Benchmark for Sc2Se3 (Fddd)

Band gap
- calculated, DFT (LDA): 0.49 eV
- calculated, HSE12s: 1.57 eV
- calculated, HSE06, with r2SCAN's spin-orbit correction: 1.31 eV
- calculated, HISS: 1.87 eV
- calculated, an optimally tuned hybrid with spin-orbit coupling: 1.68 eV
- calculated, r2SCANh: 1.52 eV
- calculated, N12: 0.59 eV
- calculated, optB88-vdW: 0.64 eV
- calculated, DFT-r2SCAN: 0.98 eV
- calculated, GW (G₀W₀@r2SCAN): 2.03 eV
- calculated, DD-r2SCANH with spin-orbit coupling: 1.39 eV
- calculated, DFT-HSE06: 1.46 eV
- calculated, HSEsol: 1.40 eV
- calculated, DFT-PBEsol: 0.39 eV
- expt.: 2.13 eV

Density
- calculated, DFT-PBEsol: 4.678 g/cm³
- calculated, r2SCANh: 4.48 g/cm³
- calculated, DFT-r2SCAN: 4.48 g/cm³
- calculated, r2SCAN+rVV10: 4.55 g/cm³
- calculated, DFT-HSE06: 4.48 g/cm³
- expt.: 4.55 g/cm³ (Sc2S3 type, orthorhombic, 298 K)

Cohesive energy
- calculated, r2SCAN+rVV10: 5.28 eV/atom
- calculated, DFT-r2SCAN: 5.1 eV/atom
- calculated, diffusion Monte Carlo on cohesion (with LDA's fixed nodes): 4.99 eV/atom
- expt.: 4.91 eV per atom (heats of formation)